First-principles data

a mean-field microkinetic model on r2SCAN+rVV10//rev-vdW-DF2 (worse than guessing on published processes) gives thermally activated (plasma-free) ALD of RhAl on RhAl(110) exposing both Al and Rh, half-cycles in the order Rh(CH2CHCH2)3, Al(C2H5)3 (doses: 10 Pa for 2 s then 100 Pa for 10 s, with 5 s purges) (remark: this model missed its lab check; the model has no sink for the precursor's carbon, so any that stays limits growth; no growth of RhAl, with solid C favoured; that may be false, as this functional puts deposition too far uphill; the co-reactant alone keeps depositing its own metal) a net growth per cycle of aluminum at a deposition temperature of 300 °C of 0.00 atoms/nm² and a net growth per cycle of rhodium at a deposition temperature of 300 °C of 0.00 atoms/nm². r2SCAN + Boltzmann transport with a constant mean free path predicts that SrAu3Ge [P4/nmm] (relaxed using the r2SCAN functional) (remark: this method missed its lab check) has an ordinary Hall coefficient R_0 at 295 K in a weak field parallel to a (negative for electron-like carriers) of -3.38 ×10⁻¹⁰ m³/C, an initial slope dρ_H/dB of the ordinary Hall resistivity at 295 K for B ∥ c (negative if electron-like) of -1.97 ×10⁻¹⁰ m³/C and a low-field ordinary Hall constant at 295 K, averaged over field directions (positive if hole-like) of -2.91 ×10⁻¹⁰ m³/C. HSE06-D3(BJ)//r2SCAN+rVV10 predicts that the reaction H* + H* → H2(g) (recombinative desorption) at the two atoms of one dimer (Ge-H and Si-H) on H-passivated Ge(001)-(2×1) (A = 2.56 nm² per surface cell) (remark: not checked against measurements; other bonds change too; the surface rearranged as it relaxed) has a ΔE_rxn (separated products) of 1.74 eV, a pre-desorption reaction energy (to adsorbed products) of 1.66 eV and an E_des of the gaseous product of 0.08 eV. r²SCAN predicts that an In atom (neighbours O at 2.05, 2.09, 2.11, 2.15 and 2.49 Å; nearest metal Ga at 3.04 Å; 3.69 Å from the defect) at an O vacancy holding one H (charge 0; as H on metal; the missing O was bonded to 2 In and 1 Zn; nearest metals Zn at 1.9 Å, In at 2.2 Å, In at 2.2 Å, In at 3.2 Å and Zn at 3.2 Å) in InGaZnO4 in a low-density amorphous state at 5.53 g/cm³ (remark: a learned potential made the glass; it may ionize in a larger cell; this form is never the stable one in HSE06) has an atomic s spin population ρ_s in the PAW sphere of 0.002 electrons, a spin-up minus spin-down p occupancy of the atom's PAW sphere of 0.001 electrons and a n_d↑ − n_d↓ in the atom's PAW sphere of 0.000 electrons. r2SCAN+rVV10 on rev-vdW-DF2 geometries gives an ordered monolayer of the phosphonic acid C4H11O3P (R-PO(OH)2 → RPO3* + H2, R = butyl) on clean Mo(110) single-crystal surface (surface density 3.58 molecules per nm², 1 in each cell) (remark: this kind of calculation missed its lab check; such changes were mostly too negative) a work function difference (coated minus uncoated) of -1.93 eV. HSE06-D3(BJ)//r2SCAN+rVV10 predicts that the reaction [C5H9O2]* + HfCp(NMe2)3 → NMe2* + [C5H9O2]Hf(C5H5)(NMe2)2 (HfCp(NMe2)3 = (cyclopentadienyl)tris(dimethylamido)hafnium) at a full inhibitor layer of pivalic acid (bound by tBuCOOH + OH* → C5H9O2* + H2O; 2.8 per nm²), less one molecule per cell, on amorphous SiO2 film surface with an areal OH density of 4.1/nm² (A = 1.45 nm² per cell) (remark: not checked against measurements; one patch of a glass that a learned potential made; the slab has a lower form) has a ΔE, separated reactants → adsorbed products of -1.64 eV and an overall reaction energy, separated reactants to separated products of -0.53 eV. r²SCAN predicts that Ag [Fm-3m] (remark: not checked against measurements) has a bulk ballistic G/A along [111] (T = 300 K) of 0.865 ×10¹⁵ S/m². harmonic transition-state theory on RPBE//rev-vdW-DF2 predicts that loss of one Cl atom from adsorbed MoOCl2 to the surface, forming MoOCl* and Cl*, on Si-terminated Mo3Si(110) (remark: the saddle is mainly another motion than the bond's breaking) has a log10 of the forward rate constant in s⁻¹ at 200 °C of 10.6, a log10 of the forward rate constant in s⁻¹ at 300 °C of 11.0, a log10 of the forward rate constant in s⁻¹ at 400 °C of 11.2 and a base-10 logarithm of the per-site reverse rate constant in s⁻¹ at 300 °C and unit coverages of 8.5. ωB97M-V//ωB97X-D3(BJ) predicts that the ionizing collision of an electron with a free MgF(OH) molecule producing Mg(OH) + F⁺ + 2e (remark: not checked against measurements) has a thermochemical threshold at 0 K of 23.50 eV. CCSD(T)//PBE0-D3(BJ) predicts that the gas-phase reaction SiMe3(NEt2) → SiHMe3 + EtN=CHMe (remark: not checked against measurements) has a molar enthalpy of reaction, Δ_rH_m, at 298 K of 126.2 kJ/mol. r2SCAN+rVV10//rev-vdW-DF2 predicts that NH3 adsorbed on Rh(111) (remark: the same calculation in rev-vdW-DF2 missed its lab check; the slab's lower magnetic state isn't used) has a ΔE_ads (negative for stable adsorption) of -1.26 eV. ωB97M-V/SMD//B3LYP-D4 predicts that aqueous-phase Y–O bond breaking by the OH⁻ anion in yttrium silicate modeled by the Y(OH)2(H2O)-OSi(OH)3 cluster (explicit solvation by 3 extra waters, 1 molar etchant, hydrolytic mechanism) (remark: this method missed its lab check; includes the metal's uptake of water; the metal may hold too few waters; forms with a further bridge, which can be much lower, were left out) has a Gibbs energy change ΔG for forming the prereaction complex from the separated reactants at 25 °C of -59.6 kJ/mol, an activation free energy ΔG‡ for breaking the Y-O bond at 25 °C (referenced to infinitely separated reactants) of -22.4 kJ/mol and a product-complex free energy at 25 °C, referenced to the free reactants of -23.9 kJ/mol. optB88-vdW//rev-vdW-DF2 gives the reaction Ru(chd)(CO)3* → Ru(cyclo[CH2CHCHCHCHCH])(CO)3* + H* on Ru(0001) precovered with 10.1 O per nm² (1.59 nm² cell, chd: 1,3-cyclohexadiene) (remark: the same calculation in rev-vdW-DF2 missed its lab check on clean surfaces' barriers; the clean surface's cell may differ in width; it binds differently on the clean surface) a change in transition-state energy from the clean surface, with both energies relative to the gas of 2.40 eV. rev-vdW-DF2 gives Hf substituting for one Co atom at a depth of 3.8 Å in Si-terminated CoSi2(111) (structural relaxation displaces hafnium from the site) (remark: a host atom moved far off its site) a height of the hafnium atom over the uppermost atoms of the pristine surface of -2.94 Å, a displacement Δr of Hf from its nominal lattice site of 0.84 Å, a nearest-neighbor Hf–Si distance of 2.54 Å, a Bader net atomic charge Q(Hf) of 1.24 e and a largest shift in a host atom's position of 1.20 Å. ωB97M-V//ωB97X-D3(BJ) gives the gas-phase ion-pair formation e⁻ + GaMe(NH2)2 → GaMe(NH2)⁺ + NH2⁻ + e⁻ (remark: not checked against measurements) a thermochemical threshold at 0 K of 9.44 eV. transition-state theory on optB88-vdW//r2SCAN+rVV10 predicts that the reaction Mo(CO)5* + H2 → Mo(CO)5(H2) (which leaves the surface) on β-Si3N4(0001) with 6.0 OH and 6.0 NH per nm², carrying the product of Mo(CO)6 → Mo(CO)5* + CO (1.50 nm² cell, gas at 10 Pa) (remark: not checked against measurements; the slab has a lower form) has a log10 of the first-order rate constant for desorption of the gaseous product in s⁻¹ at 250 °C of 12.7.